{"formula": "ordered Mg0.5Cd0.5Sb2", "sg": "F222, No. 22", "case": "temperature: 300", "xc": "r2SCAN+rVV10", "maximum directional lattice thermal conductivity at room temperature from the Boltzmann transport equation with r2SCAN [W/m·K]": 2.91, "mean κ_lat at room temperature with no phonon–isotope scattering (r2SCAN phonon BTE) [W/m·K]": 2.35, "four-phonon contribution to the total scattering rate of heat-carrying phonons at room temperature (BTE, r2SCAN) [%]": 14.6, "phonon MFP at 50% of cumulative κL at room temperature from the Boltzmann transport equation with r2SCAN [nm]": 46.8, "κph,a (300 K, r2SCAN BTE) [W/m·K]": 2.43, "κ_lat,b (300 K, BTE, r2SCAN) [W/m·K]": 1.66}
{"formula": "Li5RhN4", "sg": "P4/m", "xc": "anisotropic Eliashberg theory in PBEsol", "anisotropic Eliashberg Tc [K]": 4.6}
{"formula": "Bi2O2(C2O4)", "sg": "I-42m", "xc": "HSE06 hybrid DFT", "computed direct band gap [eV]": 3.68}
{"formula": "CaN2", "sg": "I4/mmm, No. 139", "xc": "r2SCAN meta-GGA", "vF (rms) [10⁵ m/s]": 2.44}
{"formula": "Li5Ti4Nb5SiO25", "sg": "P1", "xc": "r2SCAN meta-GGA", "ρ [g/cm^3]": 3.94, "E_hull (compound itself excluded from the hull) [meV atom⁻¹]": 74, "cohesion energy [eV/atom]": 6.26}
{"formula": "Na2Ba3Zr(PO4)4", "sg": "P-3, No. 147", "xc": "r2SCAN meta-GGA", "shear modulus μ [GPa]": 34, "elastic modulus (E) [GPa]": 89}
{"formula": "B2 CuBe", "xc": "DFT (PBEsol)", "compression modulus [GPa]": 157}
{"formula": "NaSi3As3", "sg": "Pbam, No. 55", "xc": "HSE06 hybrid DFT", "computed direct band gap [eV]": 2.04}
{"formula": "NaLi3Cu2Sn2", "sg": "P3m1, No. 156", "xc": "r2SCAN meta-GGA", "CIELAB a* − b*": -3.0}
{"formula": "C49 TiSi2", "sg": "Cmcm", "case": "(111) surface", "experiment": "TiSi2 (Fddd): work function = 3.95 eV", "xc": "r2SCAN+rVV10", "vacuum work function [eV]": 4.4}
{"formula": "K12TaO6", "sg": "R-3", "xc": "r2SCAN meta-GGA", "mean atomic volume [Å^3/atom]": 35}
{"formula": "CaIrH3", "sg": "Cmcm, No. 63", "xc": "r2SCAN meta-GGA", "mean atomic volume [Å^3/atom]": 10}